Calculated properties

aluminum in Fm-3m, brittle cleavage along a (111) sheet of Mo solutes occupying Al lattice sites, 3.63 Mo per nm² or 1 per 4 primitive cells of the plane, neutral cell, cut between atomic planes 2.30 Å apart
functional: r2SCAN meta-GGA
remark: this method missed its lab check
change in the relaxed work of separation per Mo atom (its segregation energy from the crystal to the new surface, negative if it embrittles): 0.45 eV
relative change in the relaxed work of separation (from the pure crystal's): 13.8 %

Cu in Fm-3m, cleavage through a sheet of Mo on Cu sites in the (111) plane, 4.52 Mo per nm² or 1 per 4 primitive cells of the plane, neutral cell, cut between atomic planes 2.06 Å apart
functional: r²SCAN+rVV10 on r²SCAN geometries
remark: the same calculation in r2SCAN missed its lab check
change in the relaxed work of separation per Mo atom (its segregation energy from the crystal to the new surface, negative if it embrittles): 0.02 eV
relative change in the relaxed work of separation (from the pure crystal's): 0.4 %